Calculated properties

Within ωB97M-V//ωB97X-D3(BJ), gaseous RhH2F⁺ (quartet, rearranged, cation of: fluorodihydridorhodium) (remark: a ground state's spin is unsure) is found to have a ΔE_el(quartet → doublet) of 0.08 eV.
gaseous RuCl(CO) (name: carbonylchlororuthenium) was studied in PBE0-D3(BJ)//ωB97X-D3(BJ) (remark: a ground state's spin is unsure), where its ΔE_el(quartet → doublet) equals 0.23 eV.